First-principles data

Task: estimate the LDA result for a neutral scandium-on-platinum antisite in Ir1 Pt2 Sc4 Zn1 [R-3m] (32 atoms/cell).
Answer: electronic density of states near the Fermi level (within about 0.4 eV) 0.723 states/eV per atom

Task: estimate the HSE06 result for a neutral lanthanum-on-nickel antisite in Ir3 La1 Ni2 [P6/mmm] (36 atoms/cell).
Answer: electronic density of states near the Fermi level (within about 0.4 eV) 0.568 states/eV per atom